Calculated properties

When the reaction O-H* + SiMe3(OEt) → O-SiMe3* + EtOH (first ligand exchange) on hydroxyl-covered α-Al2O3(0001) surface bearing 15.3 bridging OH groups nm⁻² (1.37 nm² cell) is calculated with r2SCAN+rVV10 (remark: this method missed its lab check on barriers; the path ends above the lowest product, and the step's own rise may be far lower), the effective energy barrier including the desorption step (largest climb from any state to any later state) is 2.41 eV.
When NO on Ru(0001) + 1.9 chd/nm² precoverage (1.59 nm² cell, chd: 1,3-cyclohexadiene) is calculated with rev-vdW-DF2 (remark: this method missed its lab check on clean surfaces), the adsorbate binding energy (negative = attractive) is -3.05 eV.
When breakdown of Al(CH3)3F already adsorbed on platinum (111) into Al(CH3)2F* and CH3* is calculated with r2SCAN+rVV10//rev-vdW-DF2 (remark: the same calculation in rev-vdW-DF2 missed its lab check; a bond is so stretched that an adsorbate may be little more than its pieces), the activation energy (Ea) relative to the adsorbed reactant state is 0.16 eV.
When a shorted capacitor of tetragonal (P4mm) PbTiO3 (001) on SrO-ended SrRuO3(001) and under Au(001) (17 cation planes thick, ending in TiO2, cubic perovskite SrRuO3 and fcc Au strained to fit the film, abrupt single-domain model, polarized away from the top interface, planes counted from the interface that the polarization points away from) is calculated with r2SCAN+rVV10 (remark: not checked against measurements; the top electrode is strained by up to 5.7%), the out-of-plane polar off-centering of cations relative to anions in cation plane 1 is 0.25 Å, the out-of-plane polar off-centering of cations relative to anions in cation plane 2 is 0.23 Å, the out-of-plane polar off-centering of cations relative to anions in cation plane 3 is 0.25 Å, the out-of-plane polar off-centering of cations relative to anions in cation plane 4 is 0.28 Å, the out-of-plane polar off-centering of cations relative to anions in cation plane 5 is 0.23 Å and the out-of-plane polar off-centering of cations relative to anions in cation plane 6 is 0.28 Å.
When Pd on Si's site in zinc-blende SiGe (F-43m) (an ordered alloy, charge +1, spin 1/2, about C3v symmetry, nucleus: Pd with 4 Ge at 2.43 to 2.45 Å, part of the defect, 2.43 Å from the atom with the most spin) is calculated with DD-PBE0 on HSE06 geometries (remark: transition-metal guests' couplings missed their lab check; sensitive to the k-mesh; rough, as it's sensitive to the k-mesh; the orbital term is left out, and may be large), the isotropic ¹⁰⁵Pd hyperfine coupling a is 1.09 MHz and the ¹⁰⁵Pd axial hyperfine constant b (with A∥ = a + 2b) is -19.5 MHz.
We ran r2SCAN+rVV10 on the band of the antisymmetric N-C stretch of CH3 bonded to N (mixed with the rock of CH3 bonded to N; the lower in wavenumber of 2 such; one mode per cell) at the reacting site before the step SiMe3* → SiMe2* + Me* (earlier: SiMe3(NMe2) dissociates at its bond to NMe2) on bare Ir(111) (1.0 nm² cell) (remark: not checked against measurements) and found that its integrated IR absorption intensity per cell, polarised along the surface normal is 0.0 km/mol.
We ran TASK on r2SCAN geometries on Zn2SnO4 (P4122) with Ta on 6.25% of the Zn sites (1.5×10²¹ cm⁻³) (periodic array of neutral dopants, site beside 6 O, at the undoped r2SCAN lattice, site symmetry 1, no spin-orbit coupling) (remark: not checked against measurements; its carriers are neither clearly free nor bound) and found that its doped-to-undoped conduction band velocity ratio at the filling level for one electron per dopant, corrected for supercell band folding is 0.94, its spectral weight of the unfolded conduction band at the level corresponding to one electron per dopant is 80 %, its relative Ta weight in conduction-band states at the one-electron-per-dopant filling level is 3.1 % and its replaced-atom character of the undoped conduction band at the energy corresponding to a filling of one electron per dopant is 0.9 %.
We ran HSE06 hybrid DFT on a vacancy of Ga next to interstitial H in zinc-blende GaAs (F-43m) (net spin 2 μB at charge 0 and 1 μB at charge -1) (remark: the spin is unsure) and found that its ΔQ (0/-1) is 3.13 amu^½ Å and its largest shift in atomic position between the relaxed 0 and -1 charge states is 0.22 Å.
We ran DD-RSH-CAM on a Ru_i center in zinc-blende cadmium telluride (remark: a lower state may be missing; this method missed its lab check on levels) and found that its ZPL energy for electron capture by the +2 charge state is 1.54 eV, its Franck–Condon shift for electron capture at charge +2 is 0.25 eV, its ⟨ħω⟩ (e⁻ capture, initial q = +2) is 15 meV, its lower limit on the Huang–Rhys factor for electron capture by a center of charge +2 is 16.7, its classical NMP barrier (e⁻ capture, initial charge state +2) is 1.70 eV and its PL peak position for radiative electron capture by the +2 charge state is 1.29 eV.
When an O atom (bonded to 3 Ga; to 2 Ga and 1 Zn without the defect; 1.93 Å from the defect) at an O vacancy (charge 0; the missing O was bonded to 3 Ga; nearest metals Ga at 1.5 Å, Ga at 1.9 Å, Ga at 2.2 Å, Ga at 3.1 Å and Zn at 3.4 Å) in amorphous Ga-Zn oxide (Ga:Zn = 2:1) is calculated with LAK on r2SCAN geometries (remark: such values missed their lab check; a learned potential made the glass; includes a lasting rearrangement of the glass), the ¹⁷O QCC (C_Q) is 5.11 MHz.
We ran LAK on r2SCAN geometries on a Zn atom (bonded to 4 O; 3.38 Å from the defect) at an O vacancy holding two H (charge +2; as one H on metal and a hydroxyl; the missing O was bonded to 1 Ga and 3 Zn; nearest metals Ga at 1.7 Å, Zn at 2.3 Å, Zn at 2.8 Å, Zn at 3.0 Å and Zn at 3.4 Å) in amorphous ternary oxide containing gallium and zinc in a mole ratio of 1 to 2 (remark: such values missed their lab check; a learned potential made the glass) and found that its nuclear quadrupole coupling constant C_Q of ⁶⁷Zn is -14.4 MHz.
When a Ga atom (bonded to 5 O at 1.83 to 2.21 Å) in amorphous ternary oxide containing indium and gallium in a mole ratio of 1 to 2 (defect-free, quenched sample 8) is calculated with r2SCAN meta-GGA (remark: such values missed their lab check; a learned potential made the glass), the ⁷¹Ga C_Q is 19.1 MHz and the η (EFG) is 0.49.
We ran HSE06 hybrid DFT on a Ni_i center in C-type dysprosium oxide (remark: a lower state may be missing; a further charge may be stable; a charge may not be stable; this method missed its lab check) and found that its highest thermodynamically stable charge state is 3 e.
We ran DFT (PBEsol) on monolayer CuScP2Se6 with a CuInP2S6-type structure (in a form with no polar shift, on the polar form's lattice) (remark: not checked against measurements) and found that its E − E_polar is 8.15 meV per 10-atom cell.
We ran PBEsol + Landauer transport on Mn substituting for Cu at the Σ5 (310)[001] symmetric tilt grain boundary in θ-CuAl2 (1.1 solute atoms per nm²) (remark: the same calculation in r2SCAN missed its lab check on pure metals' clean boundaries; may include another fault beside the boundary; the solute hardly binds there; the solute's site lies off the boundary plane; the functionals differ widely on the added resistance; what a magnetic solute adds depends strongly on the functional; the functionals differ on the solute's moment; may not be converged) and found that its spin-up resistance-area product is 1.02 fΩ m² and its RA_↓ is 1.47 fΩ m².
When the reaction CH3CH* → CH3* + CH* on Hf/N-terminated HfN(100) is calculated with RPBE//rev-vdW-DF2, the activation energy (Ea) relative to the adsorbed reactant state is 2.01 eV.
We ran DFT (PBEsol) on the band of the O-H stretch of OH bonded to Hf (the highest in wavenumber of 3 such; one mode per cell) at the reacting site before the step Hf-O-H* + ZnEt2 → Hf-O-ZnEt* + C2H6 (earlier: HfCl4 binds at O-H and loses Cl as HCl, then H2O replaces the grafted group's Cl with OH, releasing HCl (three times)) on hydroxylated (101) face of α-cristobalite SiO2 with 4.9 OH nm⁻² present as single silanols (1.6 nm² cell) (remark: not checked against measurements) and found that its integrated IR absorption intensity per cell, polarised along the surface normal is 110 km/mol.
We ran r2SCAN meta-GGA on F on O's site in amorphous In-Ga-Zn oxide (In:Ga:Zn = 3:1:1) (at an O site originally bonded to In at 2.03 Å, In at 2.06 Å, In at 2.09 Å) (remark: a learned potential made the glass; not checked against measurements; one site in one model) and found that its Fermi level, counted upwards from the conduction band minimum, at which the ion takes two electrons and parts into a neutral O vacancy and a distant ion (charge +1) is 0.90 eV.
When W_Mg-doped MgZnO2 (Pmc2_1, 3.12% of Mg sites, 6.6×10^20 cm^-3) (ordered alloy, periodic array of neutral dopants, at the undoped r2SCAN lattice, site symmetry m, no spin-orbit coupling) is calculated with LAK on r2SCAN geometries (remark: not checked against measurements; another form is close in energy, and other methods may prefer it; one dopant per cell can't show mixed charge states), the free-electron-to-donor ratio n/ND is 1.
When an O atom (bonded to 1 In and 2 Ga at 1.84 to 2.18 Å) in amorphous In-Ga oxide (In:Ga = 1:1) (defect-free, quenched sample 5) is calculated with r2SCAN meta-GGA (remark: such values missed their lab check; a learned potential made the glass), the ¹⁷O QCC (C_Q) is 5.15 MHz and the η (EFG) is 0.19.
We ran HSE06 on r2SCAN geometries on an O atom (bonded to 1 Ga and 3 Zn; 3.87 Å from the defect) at an O vacancy (charge 0; the missing O was bonded to 2 Ga and 1 Zn; nearest metals Ga at 1.4 Å, Zn at 1.9 Å, Ga at 2.0 Å, Ga at 3.3 Å and Ga at 3.4 Å) in amorphous ternary oxide containing gallium and zinc in a mole ratio of 1 to 1 (remark: such values missed their lab check; a learned potential made the glass; the sign means little, as η is near 1) and found that its ¹⁷O QCC (C_Q) is -2.90 MHz.
We ran r2SCAN meta-GGA on a Ta_Ba center in rhombohedral barium titanate (remark: the spin is unsure) and found that its no. of unpaired e⁻ (charge +3) is 0.0 and its no. of unpaired e⁻ (charge +2) is 1.
We ran rev-vdW-DF2 with HSE06 band edges on a Ca_Li center in LiNbO3-type lithium tantalate (with the pure elements as reservoirs) (remark: not checked against measurements) and found that its energy of defect formation with the Fermi level at the gap centre is -2.11 eV and its equilibrium charge state for a mid-gap Fermi level is 1 e.
When a single Ti adatom at an A step (with a square microfacet) of Re(0001) is calculated with transition-state theory on r2SCAN+rVV10 (remark: this method missed its lab check on barriers), the intralayer hop rate per path on the terrace, 25 °C is 4.5e+10 s⁻¹ and the intralayer hop rate per path on the terrace, 100 °C is 9.8e+10 s⁻¹.
When regular Al–O bond, near-interface, Al2O3 on In0.5Ga0.5As(001) with As termination (1.0 Å into the amorphous Al2O3 from interface 1, the upper As-terminated (001) face of In0.5Ga0.5As against Al2O3, total charge 0, reaction: Al-O + NH3 → Al-NH2 + H-O) is calculated with r2SCAN meta-GGA (remark: one path at one site in one model; the bonds that change differ from those named; an end point may not be fully relaxed; the products have a lower arrangement; not checked against measurements), the relative energy of the final state (zero: separated neutral site and NH3 gas molecule) is 1.87 eV.
When H_i–Ca_Hf in monoclinic hafnium oxide (P21/c) (charge 0, spin 1/2, about C1 symmetry, nucleus: Hf with 7 O at 2.07 to 2.16 Å, 2.07 Å from the atom with the most spin) is calculated with HSE06 hybrid DFT (remark: this charge is never the stable one; the isotropic part lacks core polarization), the isotropic hyperfine coupling constant of ¹⁷⁷Hf is -22.8 MHz and the ¹⁷⁷Hf dipolar HFC A_dip (A∥ = A_iso + 2A_dip) is 0.84 MHz.
We ran HSE06 + transition-state theory with a kT/h prefactor on a regular Si-O bond near the Si4O5N2/Si(001) interface (1.4 Å into the amorphous Si4O5N2 from interface 1, total charge 0, reaction: among the atoms of Si-O + HF, a step that breaks F-H and forms Si-F and O-H) (remark: one path at one site in one model; a more direct path may be much lower; not checked against measurements) and found that its common logarithm of the forward rate coefficient in s⁻¹, with zero-point correction, at 125 °C is -8.6, its common logarithm of the forward rate coefficient in s⁻¹, with zero-point correction, at 400 °C is 0.4, its log10 k_−1 (k_−1 in s⁻¹, reverse step, ZPE-corrected) at 125 °C is -1.0 and its log10 k_−1 (k_−1 in s⁻¹, reverse step, ZPE-corrected) at 400 °C is 4.9.
When an extra Cr atom in hydrogenated amorphous silicon nitride (SiN:H) with 20% H (mean over cells' lowest sites) is calculated with DD-PBE0 on r2SCAN geometries (remark: not checked against measurements; the glass is a bond-switching model; the guest binds to a flaw of the glass in some cells), the (+3/+2) triple donor level above the valence band is 0.55 eV and the (+2/0) transition level above the valence band is 2.74 eV.
We ran PBE0-D3(BJ)/SMD//B3LYP-D4 on the aqueous-phase Si-C oxidation of Si(OH)F2-CH2SiH3 (cluster model of either SiC or SiCO) by H2SO5 (3 further explicit waters, etchant at 1 mol/L, its parts already together, an alternative to the lowest path found, multistep oxidation) (remark: this method missed its lab check) and found that its Δ‡G at 25 °C (greatest increase from the reactants or any preceding local minimum) is 123.6 kJ mol⁻¹.
We ran rev-vdW-DF2 on RhO adsorbed on the Rh(100) surface (remark: this method missed its lab check) and found that its ΔEf (vs. Rh(s), H2O(g), H2(g)) is 1.20 eV.
We ran HSE06 on r2SCAN geometries on an O atom (bonded to 1 In, 1 Ga and 1 Zn at 1.82 to 2.08 Å) in amorphous multicomponent oxide with In, Ga and Zn cations in a mole ratio of 2:3:1 (defect-free, quenched sample 8) (remark: such values missed their lab check; a learned potential made the glass) and found that its ¹⁷O QCC (C_Q) is 5.67 MHz.
We ran B3LYP-D4/C-PCM on the first transition state in the aqueous cleavage of the Si-O bond of Si(OH)3-OB(OH)3⁻ (a cluster model of borosilicate glass) by two HF (3 further explicit waters, etchant at 1 mol/L, its parts already together, associative path; at this point: Si-F forms) and found that its distance between the central Si and the leaving O is 1.624 Å, its abs(ν_imag) is 169 cm⁻¹, its length of the partially formed Si-F bond is 2.124 Å and its angle θ between the incipient bond and the bond to the leaving group (LG) is 88 degrees.